Relaxed structures from a DFT study of an O vacancy holding one H in amorphous In-Ga-Sn oxide (In:Ga:Sn = 1:1:1)

They can include metastable forms and reference structures, such as a clean host or a free molecule. Learned potentials proposed many of the starting structures, and made any amorphous part.

A periodic cell (Ga19In19O95Sn19), relaxed in r2SCAN:
152
Lattice="12.4554 0 0 0 12.4554 0 0 0 12.4554" pbc="T T T"
O 7.633 2.893 0.052
In 10.263 6.78 0.073
O 6.187 0.417 0.15
O 5.153 4.749 0.218
Sn 0.448 8.933 0.368
O 1.035 11.073 0.418
O 7.222 6.432 0.631
O 2.544 3.781 0.732
O 4.217 11.16 0.833
O 9.105 0.893 1.007
O 0.054 1.137 0.965
Sn 1.384 5.465 0.964
In 7.927 11.605 1.058
In 4.659 6.488 1.453
O 11.257 8.559 1.459
In 10.854 12.365 1.579
In 4.885 0.407 1.934
O 2.897 1.209 2.031
O 7.103 8.507 2.029
O 1.55 8.967 1.985
In 2.565 10.748 2.003
In 8.578 2.604 2.065
O 9.633 6.478 2.097
O 2.707 6.19 2.245
Ga 2.82 3.011 2.349
O 12.323 5.647 2.338
O 4.152 8.529 2.331
O 9.617 10.859 2.274
Ga 0.927 1.049 2.647
Sn 7.655 6.454 2.632
O 6.563 11.465 2.641
O 7.613 4.314 2.652
O 6.077 1.783 2.877
Sn 5.674 9.637 2.885
O 1.055 2.884 3.076
O 10.514 3.141 3.058
Sn 11.2 7.399 3.066
O 5.705 6.022 3.157
O 1.321 11.817 3.285
O 4.155 11.172 3.41
O 11.609 0.615 3.479
In 2.487 7.919 3.542
O 3.801 3.694 3.707
Sn 12.065 4.23 3.726
O 8.739 1.323 3.828
In 6.003 3.727 3.908
Ga 9.629 10.282 4.032
O 9.668 8.383 4.09
O 0.413 7.823 4.253
In 6.933 0.428 4.398
O 10.938 5.971 4.617
Sn 10.42 1.808 4.738
O 7.726 6.405 4.656
O 5.938 8.912 4.71
O 1.173 5.131 4.828
O 8.212 11.149 4.836
O 3.601 6.888 5.068
O 2.763 9.493 5.112
O 11.133 10.382 5.128
In 0.248 11.755 5.095
Sn 3.176 4.932 5.162
Ga 3.718 11.143 5.189
O 6.52 2.258 5.45
O 11.597 3.351 5.474
In 5.812 6.924 5.613
O 5.217 4.769 5.664
Sn 9.293 7.058 5.665
Sn 0.1 6.594 5.839
O 5.452 11.747 5.808
O 2.297 12.045 5.94
In 6.999 10.072 6.045
O 11.418 0.694 6.088
O 9.408 2.459 6.527
O 10.972 7.848 6.564
Ga 2.908 8.399 6.57
O 7.869 8.173 6.672
O 9.229 5.334 6.793
Ga 7.629 2.254 6.893
O 1.72 7.039 6.936
O 2.94 4.307 7.037
Ga 11.059 9.894 6.995
O 4.689 8.422 7.064
Sn 10.728 3.846 7.286
O 0.036 11.195 7.276
O 7.356 0.483 7.447
O 11.937 5.471 7.435
O 9.275 10.27 7.447
In 4.931 3.726 7.629
O 6.308 6.183 7.713
Ga 5.524 12.444 7.723
Ga 11.857 0.736 7.89
Sn 2.014 11.53 7.882
O 4.647 1.632 7.968
O 6.998 3.535 8.026
O 2.184 9.445 8.088
O 6.624 10.303 8.11
O 4.05 11.251 8.057
O 1.291 0.927 8.261
O 11.905 2.615 8.369
Sn 7.993 5.283 8.432
In 2.397 5.768 8.53
Sn 8.136 8.843 8.633
In 11.142 6.989 8.708
O 11.549 9.072 8.658
In 8.63 11.933 8.729
Sn 4.832 9.415 8.786
O 9.544 4.068 9.048
O 9.05 7.076 8.956
O 10.582 0.22 9.163
Ga 1.207 2.583 9.262
O 4.304 4.986 9.328
Ga 5.509 6.484 9.39
O 3.845 7.502 9.423
O 0.816 7.104 9.499
O 1.154 4.462 9.598
O 6.46 8.207 9.714
Sn 0.829 9.148 9.65
O 5.715 0.015 9.837
Ga 4.354 1.443 9.843
O 1.239 11.145 9.817
O 2.948 2.655 9.946
O 8.772 10.22 9.987
O 6.936 5.47 10.229
O 8.295 0.843 10.437
O 11.119 5.821 10.521
O 4.313 9.841 10.623
O 5.46 2.625 10.781
Ga 10.186 4.18 10.767
Ga 0.535 5.74 10.823
Ga 10.065 0.785 10.907
O 0.679 1.519 10.868
O 3.465 0.22 11.124
Ga 3.419 7.804 11.226
O 11.793 9.288 11.193
In 3.754 4.074 11.286
Ga 10.05 9.924 11.271
Ga 6.892 1.621 11.361
O 10.668 2.484 11.412
O 1.928 8.846 11.386
Sn 1.565 12.276 11.407
Sn 5.156 11.403 11.512
O 2.507 5.991 11.62
O 9.141 8.418 11.901
O 10.39 11.666 11.939
O 9.177 4.999 12.034
Sn 7.094 4.73 12.1
Ga 12.364 2.522 12.223
O 4.948 7.591 12.162
In 6.996 8.341 12.187
O 6.851 10.394 12.176
O 0.103 4.311 12.253
O 0.163 6.869 12.445

A periodic cell (Ga19HIn19O94Sn19, charge +1), relaxed in r2SCAN:
152
Lattice="12.4554 0 0 0 12.4554 0 0 0 12.4554" pbc="T T T"
O 7.616 2.868 0.1
In 10.243 6.757 0.068
O 6.238 0.382 0.187
O 5.136 4.728 0.222
Sn 0.431 8.951 0.361
O 1.084 11.079 0.423
O 7.211 6.396 0.62
O 2.514 3.807 0.736
O 4.258 11.2 0.842
In 8.003 11.574 0.923
O 0.04 1.133 0.987
Sn 1.355 5.484 0.956
O 9.101 0.902 1.073
In 4.647 6.466 1.435
O 11.236 8.564 1.45
In 10.851 12.383 1.624
In 4.831 0.488 1.889
O 2.896 1.274 2.01
O 7.119 8.438 2.014
O 1.516 8.967 1.989
In 2.643 10.678 2.008
In 8.571 2.58 2.133
O 9.627 6.455 2.095
O 2.698 6.202 2.232
O 9.584 10.861 2.247
O 12.311 5.647 2.344
O 4.109 8.619 2.312
Ga 2.79 3.072 2.365
H 6.667 11.075 2.359
Ga 0.965 1.033 2.645
Sn 7.648 6.434 2.623
O 7.587 4.281 2.683
Sn 5.724 9.582 2.867
O 6.125 1.627 2.965
O 1.048 2.88 3.096
O 10.513 3.113 3.097
O 5.688 6.022 3.141
Sn 11.184 7.402 3.057
O 1.426 11.809 3.289
O 4.366 11.26 3.395
O 11.66 0.59 3.51
In 2.464 7.911 3.531
O 3.81 3.702 3.724
Sn 12.059 4.232 3.74
O 8.752 1.292 3.929
In 5.994 3.774 3.948
Ga 9.565 10.27 3.998
O 9.639 8.377 4.076
O 0.393 7.847 4.252
In 6.927 0.516 4.607
O 10.93 5.977 4.619
O 7.985 11.065 4.607
O 7.71 6.386 4.653
O 5.908 8.889 4.703
Sn 10.455 1.799 4.783
O 1.167 5.154 4.824
O 3.586 6.912 5.059
O 2.8 9.538 5.062
O 11.045 10.441 5.1
Ga 3.743 11.195 5.144
In 0.263 11.724 5.074
Sn 3.163 4.954 5.177
O 6.528 2.377 5.521
O 11.61 3.361 5.501
In 5.817 6.933 5.647
O 5.197 4.809 5.687
Sn 9.277 7.052 5.657
Sn 0.09 6.618 5.837
O 5.457 11.783 5.848
O 2.332 12.08 5.922
In 6.953 10.059 6.048
O 11.447 0.678 6.118
Ga 2.917 8.423 6.523
O 9.436 2.458 6.581
O 10.95 7.87 6.551
O 7.841 8.172 6.66
O 9.22 5.344 6.806
O 1.713 7.078 6.923
Ga 7.658 2.314 6.962
O 2.932 4.324 7.048
Ga 11.037 9.895 6.963
O 4.691 8.438 7.053
O 0.089 11.107 7.192
Sn 10.735 3.877 7.306
O 7.374 0.501 7.402
O 11.937 5.503 7.441
O 9.234 10.296 7.382
In 4.928 3.741 7.643
O 6.309 6.194 7.732
Ga 5.538 12.45 7.768
Ga 11.859 0.792 7.908
Sn 2.02 11.539 7.852
O 4.674 1.648 7.992
O 6.992 3.558 8.098
O 2.241 9.451 8.094
O 6.591 10.312 8.11
O 4.049 11.288 8.096
O 1.278 0.928 8.258
O 11.909 2.647 8.402
Sn 7.996 5.307 8.463
In 2.389 5.798 8.524
Sn 8.1 8.851 8.619
In 11.127 7.016 8.711
O 11.529 9.097 8.653
In 8.647 11.941 8.702
Sn 4.771 9.424 8.783
O 9.038 7.101 8.954
O 9.546 4.078 9.057
O 10.607 0.198 9.169
Ga 1.216 2.594 9.275
O 4.296 4.994 9.338
Ga 5.498 6.491 9.401
O 3.833 7.507 9.424
O 0.802 7.122 9.491
O 1.172 4.477 9.607
Sn 0.826 9.166 9.628
O 6.444 8.216 9.728
O 1.243 11.158 9.791
O 5.751 0.031 9.855
Ga 4.367 1.456 9.86
O 8.78 10.22 9.946
O 2.954 2.656 9.954
O 6.931 5.496 10.251
O 8.302 0.851 10.424
O 11.106 5.826 10.514
O 4.296 9.844 10.634
O 5.466 2.62 10.824
Ga 10.2 4.166 10.774
Ga 0.52 5.752 10.813
Ga 10.069 0.775 10.899
O 0.7 1.513 10.884
O 3.498 0.226 11.136
Ga 3.393 7.799 11.228
O 11.795 9.344 11.185
Ga 10.035 9.899 11.243
In 3.73 4.09 11.286
Ga 6.905 1.615 11.373
O 10.675 2.461 11.414
O 1.91 8.854 11.377
Sn 1.596 12.264 11.394
Sn 5.175 11.391 11.501
O 2.492 6.007 11.622
O 9.132 8.394 11.871
O 9.169 4.97 12.03
O 10.236 11.645 11.979
Sn 7.082 4.694 12.096
In 6.987 8.288 12.123
O 6.859 10.354 12.131
Ga 12.37 2.514 12.234
O 0.078 4.311 12.246
O 4.926 7.592 12.168
O 0.141 6.88 12.436

A periodic cell (Ga19HIn19O94Sn19, charge +1), relaxed in HSE06:
152
Lattice="12.4554 0 0 0 12.4554 0 0 0 12.4554" pbc="T T T"
O 7.607 2.914 0.127
In 10.237 6.763 0.07
O 6.214 0.382 0.21
O 5.151 4.774 0.159
Sn 0.448 8.933 0.359
O 1.094 11.087 0.403
O 7.243 6.385 0.624
O 2.551 3.831 0.762
O 4.234 11.202 0.848
Sn 1.361 5.477 0.947
O 12.448 1.151 0.995
In 7.955 11.584 0.977
O 9.049 0.9 1.095
In 4.637 6.46 1.433
O 11.265 8.541 1.452
In 10.81 12.399 1.612
In 4.798 0.472 1.908
O 2.876 1.268 2.011
O 7.1 8.419 2.035
O 1.538 8.992 1.978
In 2.601 10.727 2.009
In 8.589 2.602 2.145
O 9.622 6.46 2.093
O 2.686 6.226 2.205
O 12.315 5.63 2.334
O 4.123 8.57 2.324
O 9.564 10.873 2.254
Ga 2.777 3.06 2.377
H 6.632 11.053 2.408
Ga 0.917 1.045 2.642
Sn 7.646 6.403 2.628
O 7.6 4.261 2.761
Sn 5.698 9.55 2.886
O 6.072 1.591 3
O 1.034 2.879 3.099
O 10.519 3.119 3.091
O 5.696 5.99 3.112
Sn 11.19 7.387 3.052
O 1.391 11.836 3.299
O 4.328 11.227 3.395
O 11.616 0.592 3.495
In 2.469 7.915 3.525
O 3.797 3.701 3.731
Sn 12.06 4.237 3.735
O 8.737 1.323 3.939
In 5.98 3.743 3.967
Ga 9.579 10.275 4.006
O 9.677 8.384 4.077
O 0.402 7.821 4.234
In 6.926 0.512 4.613
O 10.938 5.983 4.608
O 7.71 6.441 4.646
O 8.006 11.077 4.635
O 5.907 8.887 4.72
Sn 10.445 1.815 4.773
O 1.165 5.144 4.825
O 3.597 6.889 5.035
O 2.811 9.511 5.069
O 11.053 10.453 5.119
In 0.244 11.75 5.082
Sn 3.16 4.952 5.175
Ga 3.739 11.172 5.156
O 6.523 2.355 5.534
O 11.587 3.377 5.482
In 5.803 6.921 5.631
O 5.195 4.797 5.682
Sn 9.291 7.069 5.651
Sn 0.095 6.613 5.826
O 5.454 11.775 5.846
O 2.31 12.037 5.93
In 6.96 10.057 6.044
O 11.463 0.719 6.094
O 10.97 7.869 6.54
Ga 2.904 8.429 6.549
O 9.433 2.473 6.57
O 7.89 8.206 6.658
O 9.231 5.36 6.786
O 1.734 7.043 6.901
Ga 7.661 2.308 6.969
O 2.942 4.309 7.032
Ga 11.041 9.905 6.983
O 4.676 8.435 7.069
O 0.045 11.174 7.232
Sn 10.743 3.871 7.295
O 7.367 0.507 7.439
O 11.926 5.503 7.421
O 9.255 10.31 7.421
In 4.927 3.72 7.628
O 6.336 6.219 7.696
Ga 5.528 12.435 7.778
Ga 11.867 0.768 7.895
Sn 2.01 11.522 7.859
O 4.679 1.64 8.012
O 6.994 3.584 8.065
O 2.165 9.448 8.062
O 6.61 10.32 8.095
O 4.04 11.25 8.082
O 1.289 0.913 8.276
O 11.924 2.636 8.373
Sn 8.008 5.322 8.425
In 2.395 5.776 8.507
Sn 8.127 8.859 8.614
In 11.139 7.004 8.699
O 11.544 9.076 8.652
In 8.632 11.939 8.727
Sn 4.829 9.417 8.789
O 9.054 7.106 8.934
O 9.557 4.101 9.03
O 10.577 0.23 9.153
Ga 1.225 2.583 9.274
O 4.306 4.995 9.3
Ga 5.509 6.494 9.357
O 3.855 7.508 9.426
O 0.815 7.114 9.478
O 1.181 4.469 9.586
Sn 0.824 9.149 9.635
O 6.455 8.225 9.678
O 1.257 11.135 9.794
Ga 4.379 1.452 9.88
O 5.726 12.453 9.861
O 2.96 2.653 9.977
O 8.786 10.216 9.959
O 6.94 5.5 10.209
O 8.287 0.851 10.457
O 11.13 5.826 10.505
O 4.32 9.84 10.626
Ga 10.209 4.182 10.745
O 5.479 2.607 10.837
Ga 0.543 5.749 10.803
Ga 10.064 0.785 10.887
O 0.706 1.499 10.891
O 3.491 0.215 11.138
Ga 3.423 7.81 11.222
O 11.802 9.348 11.199
In 3.734 4.103 11.271
Ga 10.04 9.914 11.265
Ga 6.914 1.628 11.429
O 10.674 2.475 11.391
O 1.914 8.834 11.37
Sn 1.6 12.253 11.374
Sn 5.162 11.389 11.515
O 2.497 5.997 11.608
O 9.136 8.408 11.899
O 9.171 4.991 11.988
O 10.264 11.67 11.975
Sn 7.088 4.723 12.051
Ga 12.359 2.509 12.22
O 0.116 4.298 12.232
O 4.941 7.613 12.189
In 6.999 8.305 12.206
O 6.846 10.364 12.17
O 0.153 6.871 12.434

A periodic cell (Ga19In19O95Sn19), relaxed in HSE06:
152
Lattice="12.4554 0 0 0 12.4554 0 0 0 12.4554" pbc="T T T"
O 0.124 6.86 0.013
O 7.596 2.968 0.099
O 5.132 4.85 0.113
In 10.291 6.747 0.061
O 6.184 0.457 0.184
Sn 0.477 8.893 0.38
O 1.078 11.086 0.386
O 7.244 6.417 0.655
O 2.543 3.726 0.797
O 4.217 11.162 0.821
O 9.068 0.915 1.031
O 12.451 1.139 0.996
Sn 1.375 5.405 0.953
In 7.905 11.637 1.101
In 4.642 6.5 1.436
O 11.314 8.598 1.514
In 10.81 12.378 1.581
In 4.865 0.387 1.968
O 1.618 9.003 1.957
In 2.535 10.822 1.998
O 2.877 1.155 2.072
In 8.595 2.63 2.09
O 9.639 6.482 2.079
O 7.126 8.504 2.088
O 2.688 6.222 2.183
O 12.332 5.614 2.345
O 9.591 10.873 2.277
Ga 2.798 2.953 2.399
O 4.191 8.49 2.36
Sn 7.662 6.398 2.647
Ga 0.863 1.039 2.668
O 6.538 11.446 2.661
O 7.639 4.288 2.769
O 6.027 1.755 2.923
Sn 5.669 9.621 2.912
O 1.039 2.845 3.132
O 10.518 3.132 3.065
O 5.71 5.988 3.115
Sn 11.21 7.38 3.056
O 1.272 11.816 3.304
O 4.131 11.147 3.407
O 11.556 0.599 3.485
In 2.492 7.919 3.519
O 3.785 3.678 3.727
Sn 12.062 4.217 3.733
O 8.719 1.342 3.845
In 5.983 3.694 3.936
Ga 9.641 10.271 4.027
O 9.701 8.374 4.088
O 0.427 7.793 4.233
In 6.928 0.43 4.414
O 10.941 5.972 4.606
Sn 10.405 1.806 4.744
O 7.719 6.457 4.655
O 5.937 8.914 4.729
O 1.162 5.113 4.833
O 8.22 11.148 4.828
O 3.595 6.859 5.033
O 2.776 9.466 5.111
O 11.127 10.375 5.144
In 0.221 11.749 5.108
Sn 3.163 4.922 5.159
Ga 3.711 11.122 5.192
O 6.513 2.243 5.472
O 11.57 3.348 5.467
In 5.79 6.911 5.585
O 5.204 4.764 5.658
Sn 9.307 7.066 5.658
Sn 0.102 6.586 5.822
O 5.446 11.745 5.798
O 2.278 12.004 5.947
In 7.028 10.067 6.028
O 11.413 0.696 6.081
O 9.399 2.468 6.522
O 10.993 7.84 6.554
Ga 2.894 8.387 6.576
O 7.926 8.205 6.669
O 9.229 5.346 6.773
Ga 7.625 2.26 6.908
O 1.733 6.997 6.917
O 2.934 4.269 7.01
O 4.677 8.399 7.045
Ga 11.066 9.876 7.013
Sn 10.724 3.836 7.279
O 0.014 11.195 7.292
O 11.92 5.464 7.404
O 7.352 0.498 7.473
O 9.3 10.281 7.48
In 4.922 3.731 7.617
O 6.322 6.202 7.668
Ga 5.515 12.449 7.705
Ga 11.836 0.714 7.886
Sn 1.998 11.496 7.878
O 4.657 1.639 7.977
O 6.988 3.566 8.007
O 4.047 11.224 8.034
O 2.138 9.425 8.059
O 6.657 10.348 8.07
O 1.274 0.884 8.284
O 11.886 2.583 8.342
Sn 7.993 5.306 8.397
In 2.344 5.703 8.504
Sn 8.18 8.848 8.621
In 11.158 6.957 8.704
O 11.565 9.033 8.671
Sn 4.913 9.431 8.72
In 8.598 11.925 8.753
O 9.071 7.076 8.939
O 9.543 4.092 9.02
O 10.544 0.217 9.156
Ga 1.196 2.547 9.258
O 4.263 5.036 9.269
Ga 5.495 6.518 9.329
O 1.083 4.41 9.529
O 0.828 7.068 9.486
O 3.917 7.605 9.469
O 6.473 8.247 9.602
Sn 0.843 9.099 9.655
O 5.704 0.009 9.837
Ga 4.372 1.462 9.849
O 1.289 11.094 9.815
O 2.945 2.658 9.943
O 8.792 10.205 9.999
O 6.914 5.504 10.175
O 8.271 0.855 10.467
O 11.15 5.798 10.513
O 4.369 9.934 10.57
Ga 10.195 4.177 10.738
O 5.467 2.641 10.79
Ga 0.566 5.691 10.824
Ga 10.048 0.778 10.893
O 0.685 1.491 10.886
O 3.478 0.235 11.127
Ga 3.675 8.263 11.199
O 11.837 9.311 11.213
In 3.698 4.092 11.278
Ga 10.083 9.93 11.281
Ga 6.905 1.674 11.412
O 10.654 2.473 11.38
O 1.952 8.795 11.386
Sn 1.592 12.258 11.37
Sn 5.191 11.47 11.536
O 2.36 5.784 11.609
O 9.192 8.421 11.94
O 10.376 11.68 11.946
Sn 7.074 4.78 12.034
O 9.153 5.025 11.957
Ga 12.334 2.489 12.224
O 5.028 7.716 12.228
O 6.866 10.43 12.201
O 0.055 4.268 12.28
In 7.091 8.388 12.355

A periodic cell (Ga19HIn19O94Sn19, net moment 1 μB), relaxed in r2SCAN:
152
Lattice="12.4554 0 0 0 12.4554 0 0 0 12.4554" pbc="T T T"
In 10.327 6.742 0.042
O 7.417 2.794 0.07
O 0.138 6.916 0.068
O 6.239 0.426 0.222
O 5.154 4.567 0.283
O 1.076 11.177 0.432
Sn 0.552 9.012 0.47
O 7.224 6.411 0.586
O 2.465 3.687 0.783
In 5.361 2.277 0.943
O 4.458 10.583 0.911
O 12.316 1.171 1.011
Sn 1.317 5.395 1.021
O 9.02 0.874 1.069
In 7.812 11.614 1.195
In 4.573 6.376 1.434
O 11.378 8.731 1.595
In 10.765 12.312 1.562
O 2.605 1.031 1.864
O 7.084 8.514 1.949
O 9.634 6.568 2.04
O 1.774 9.249 1.98
In 2.718 11.215 1.952
In 8.571 2.561 2.177
O 2.627 6.134 2.3
O 9.513 10.834 2.283
Ga 2.789 2.806 2.362
O 12.245 5.619 2.366
O 4.21 8.223 2.384
O 7.664 4.357 2.563
Sn 7.645 6.488 2.584
H 6.64 11.199 2.579
Ga 0.783 1.024 2.666
Sn 5.523 9.62 2.655
O 6.317 1.913 2.802
O 1.016 2.845 3.142
O 10.486 3.106 3.134
O 5.701 5.923 3.117
Sn 11.179 7.433 3.067
O 4.288 11.129 3.418
O 1.321 11.842 3.39
O 11.51 0.533 3.494
In 2.452 8.001 3.491
O 3.78 3.596 3.712
Sn 12.043 4.213 3.766
In 6.036 3.827 3.911
O 8.697 1.294 3.957
Ga 9.54 10.287 4.049
O 9.616 8.385 4.092
O 0.397 7.836 4.239
In 6.807 0.511 4.421
O 5.899 8.895 4.543
O 10.905 5.994 4.629
O 7.7 6.399 4.61
O 8.014 11.136 4.713
Sn 10.418 1.764 4.786
O 1.132 5.126 4.865
Sn 3.148 4.925 5.106
O 3.533 6.904 5.079
O 2.697 9.515 5.118
O 11.035 10.402 5.136
Ga 3.67 11.141 5.117
In 0.236 11.681 5.109
O 6.448 2.32 5.485
O 11.578 3.334 5.516
In 5.757 6.955 5.502
O 5.197 4.819 5.636
Sn 9.259 7.058 5.65
Sn 0.083 6.619 5.835
O 5.401 11.805 5.793
In 6.852 10.02 5.96
O 2.359 12.085 5.974
O 11.451 0.663 6.112
Ga 2.909 8.393 6.54
O 9.405 2.432 6.58
O 10.949 7.86 6.573
O 7.815 8.167 6.639
O 9.175 5.324 6.762
Ga 7.616 2.279 6.901
O 2.954 4.367 7.028
O 1.666 7.102 6.971
O 4.715 8.517 6.979
Ga 11.07 9.855 6.99
O 0.112 11.073 7.204
Sn 10.7 3.871 7.29
O 7.33 0.505 7.439
O 11.912 5.491 7.439
O 9.28 10.252 7.391
Ga 5.49 0.069 7.61
In 4.931 3.807 7.629
O 6.235 6.161 7.742
Ga 11.877 0.788 7.886
Sn 2.036 11.522 7.876
O 4.69 1.683 8.077
O 6.984 3.539 8.062
O 2.298 9.456 8.146
O 6.636 10.325 8.056
O 4.099 11.361 8.183
O 1.28 0.921 8.275
O 11.883 2.64 8.391
Sn 7.963 5.314 8.421
In 2.37 5.804 8.53
Sn 8.137 8.859 8.588
In 8.672 11.906 8.637
In 11.148 7.001 8.728
O 11.562 9.075 8.697
Sn 4.849 9.46 8.73
O 9.043 7.082 8.92
O 9.537 4.117 9.037
O 10.65 0.14 9.111
Ga 1.177 2.596 9.277
O 4.258 5.005 9.386
Ga 5.488 6.509 9.445
O 3.886 7.581 9.436
O 0.828 7.111 9.53
O 1.164 4.464 9.613
O 6.484 8.237 9.701
Sn 0.853 9.152 9.688
O 1.268 11.158 9.808
Ga 4.309 1.375 9.922
O 8.834 10.212 9.942
O 5.797 0.072 10.05
O 2.904 2.58 9.996
O 6.92 5.456 10.239
O 8.404 0.889 10.276
O 11.14 5.83 10.537
O 4.397 9.888 10.61
Ga 10.227 4.168 10.737
Ga 10.15 0.748 10.826
O 0.624 1.539 10.886
Ga 0.575 5.766 10.874
O 5.334 2.499 11.035
Ga 6.903 1.403 11.14
Ga 3.648 8.219 11.221
O 3.488 0.15 11.271
In 3.583 4.112 11.281
O 11.877 9.34 11.262
Ga 10.102 9.921 11.251
O 10.634 2.461 11.369
O 1.97 8.851 11.413
Sn 1.542 12.32 11.388
O 2.383 5.856 11.701
Sn 5.193 11.38 11.693
O 9.219 8.391 11.873
O 10.412 11.681 11.91
O 9.199 4.919 12.035
Sn 7.156 4.708 12.086
O 5.011 7.464 12.104
O 6.977 10.42 12.133
In 7.068 8.344 12.166
Ga 12.29 2.522 12.264
O 12.452 4.31 12.281

A periodic cell (Ga19HIn19O94Sn19, net moment 1 μB), relaxed in HSE06:
152
Lattice="12.4554 0 0 0 12.4554 0 0 0 12.4554" pbc="T T T"
In 10.317 6.727 0.032
O 7.39 2.845 0.091
O 0.124 6.906 0.061
O 6.241 0.444 0.234
O 5.14 4.637 0.212
O 1.108 11.174 0.416
Sn 0.563 8.996 0.467
O 7.241 6.389 0.602
O 2.466 3.694 0.802
O 4.458 10.606 0.926
O 12.285 1.177 1.02
In 5.377 2.292 0.962
Sn 1.311 5.384 1.005
O 8.985 0.891 1.103
In 7.792 11.633 1.228
In 4.568 6.392 1.434
O 11.408 8.719 1.606
In 10.733 12.344 1.571
O 2.578 1.025 1.888
O 9.632 6.569 2.031
O 7.067 8.494 1.996
O 1.783 9.245 1.968
In 2.704 11.216 1.964
In 8.559 2.565 2.222
O 2.613 6.169 2.247
O 9.505 10.853 2.289
Ga 2.773 2.798 2.367
O 12.251 5.601 2.362
O 4.21 8.217 2.415
Sn 7.646 6.444 2.596
H 6.623 11.201 2.606
Ga 0.767 1.017 2.666
O 7.698 4.344 2.693
Sn 5.506 9.612 2.677
O 6.331 1.906 2.825
O 10.49 3.102 3.141
O 5.703 5.893 3.092
Sn 11.186 7.417 3.056
O 1.002 2.836 3.152
O 4.265 11.102 3.425
O 1.295 11.834 3.398
O 11.493 0.537 3.491
In 2.445 7.997 3.49
O 3.76 3.593 3.717
Sn 12.046 4.206 3.761
In 6.018 3.804 3.933
O 8.705 1.297 3.988
Ga 9.556 10.286 4.048
O 9.656 8.387 4.089
O 0.401 7.81 4.228
In 6.824 0.513 4.441
O 10.909 5.999 4.617
O 7.689 6.466 4.611
O 5.877 8.903 4.566
O 8.022 11.129 4.713
Sn 10.427 1.774 4.787
O 1.128 5.118 4.86
Sn 3.137 4.91 5.105
O 3.534 6.869 5.055
O 2.706 9.484 5.129
Ga 3.67 11.113 5.129
In 0.226 11.692 5.116
O 11.039 10.412 5.152
O 6.446 2.302 5.502
O 11.564 3.35 5.508
In 5.728 6.947 5.475
O 5.184 4.804 5.635
Sn 9.272 7.073 5.641
Sn 0.081 6.611 5.822
O 5.405 11.804 5.782
In 6.869 10.012 5.951
O 2.352 12.045 5.987
O 11.472 0.689 6.098
O 9.405 2.446 6.574
O 10.968 7.857 6.562
O 7.875 8.207 6.636
Ga 2.895 8.396 6.574
O 9.187 5.343 6.746
Ga 7.621 2.281 6.911
O 1.683 7.058 6.949
O 2.946 4.319 7.003
O 4.697 8.508 7
Ga 11.079 9.859 7.004
O 0.088 11.114 7.227
Sn 10.706 3.865 7.285
O 11.903 5.49 7.422
O 9.308 10.272 7.427
O 7.327 0.516 7.466
Ga 5.484 0.059 7.591
In 4.919 3.781 7.614
O 6.263 6.191 7.69
Ga 11.882 0.764 7.879
Sn 2.03 11.5 7.884
O 6.976 3.569 8.03
O 6.66 10.346 8.029
O 4.693 1.669 8.083
O 2.233 9.445 8.127
O 4.1 11.331 8.164
O 1.284 0.896 8.297
O 11.889 2.623 8.368
Sn 7.967 5.333 8.384
In 2.329 5.741 8.494
Sn 8.166 8.869 8.58
In 11.153 6.989 8.716
O 11.583 9.05 8.696
Sn 4.912 9.462 8.732
In 8.659 11.906 8.657
O 9.055 7.088 8.904
O 9.535 4.134 9.01
O 10.631 0.154 9.103
Ga 1.176 2.569 9.282
O 4.236 5.028 9.326
Ga 5.482 6.527 9.369
O 0.832 7.09 9.517
O 3.923 7.623 9.457
O 1.134 4.437 9.59
O 6.492 8.256 9.625
Sn 0.858 9.126 9.697
O 1.293 11.13 9.816
Ga 4.323 1.382 9.932
O 2.913 2.589 9.997
O 8.84 10.206 9.952
O 5.798 0.073 10.082
O 6.901 5.478 10.189
O 8.398 0.896 10.292
O 11.14 5.822 10.527
O 4.429 9.927 10.598
Ga 10.217 4.168 10.713
Ga 10.146 0.749 10.818
O 0.645 1.519 10.903
Ga 0.569 5.747 10.863
O 5.36 2.521 11.009
Ga 6.9 1.413 11.155
Ga 3.698 8.281 11.221
O 3.492 0.159 11.272
O 10.643 2.463 11.339
In 3.584 4.12 11.266
O 11.887 9.355 11.271
Ga 10.104 9.927 11.271
O 1.98 8.82 11.408
Sn 1.562 12.302 11.375
O 2.35 5.808 11.681
Sn 5.2 11.396 11.715
O 9.225 8.395 11.901
O 10.396 11.695 11.92
Sn 7.124 4.735 12.026
O 9.168 4.935 11.979
O 5.032 7.546 12.16
O 6.977 10.43 12.177
Ga 12.285 2.51 12.257
O 12.451 4.294 12.278
In 7.092 8.361 12.268
